Calculated properties

W3MoC4 [P-6m2] | mBEEF | density of states within about 0.2 eV of the Fermi level: 0.161 states/eV per atom